| formula | space group | case | functional | remark | result |
|---|---|---|---|---|---|
| wurtzite ZnO | P63mc | Li on Zn's site next to a vacancy of O, charge 0, spin 1/2, about Cs symmetry, nucleus: Zn with 3 O at 1.94 to 1.95 Å, with the most spin, mean of 2 alike | PBEsol on HSE06 geometries | this charge is never the stable one | ⁶⁷Zn quadrupolar coupling constant CQ 38.8 MHz; atomic spin population (Voronoi partitioning) 0.158 electrons |
| 2H-AlN | - | zinc–zinc complex (Zn_Al–Zn_Al), charge -1, spin 1/2, about Cs symmetry, nucleus: Zn with 4 N at 1.97 to 2.10 Å, part of the defect, 2.1 Å from the atom with the most spin | HSE06 | - | ⁶⁷Zn quadrupolar coupling constant CQ 32.9 MHz; η 0.31; atomic spin population (Voronoi partitioning) 0.043 electrons; Ns↑ − Ns↓ in the atom's PAW sphere -0.008 electrons; l = 1 component of the spin population in the atom's PAW sphere 0.018 electrons; d contribution to the site's PAW-sphere spin magnetisation 0.037 electrons |